{"compound": "PtS6SnTi", "space_group": "R3", "system": "at 8 gigapascals", "method": "r2SCAN+D3(BJ)", "remark": "doubtful", "lowest zone-center optical phonon frequency (negative if imaginary) [cm-1]": -68.89}
{"compound": "AlLaSSe", "space_group": "Pm", "system": "under biaxial strain of +1.6% in the (001) plane", "method": "HSE06 hybrid DFT", "lowest zone-center optical phonon frequency (negative if imaginary) [cm-1]": 118.9}